Calculated properties

## thermal ALD cycle [RhCl(CO)₂]2/purge/SiH₄/purge for Rh growth on Rh(100), doses: 10 Pa for 2 s then 100 Pa for 10 s, with 5 s purges
a mean-field microkinetic model on r2SCAN+rVV10//rev-vdW-DF2 (worse than guessing on published processes) results
remark: this model missed its lab check; the model has no sink for the precursor's carbon, so any that stays limits growth; some by-products' volatility is assumed; unlimited, CVD-like growth from an endless supply of gas
net number of Rh atoms deposited per unit area per cycle at 300 °C: 43 atoms/nm²
net number of Rh atoms deposited per unit area per cycle at 400 °C: 170 atoms/nm²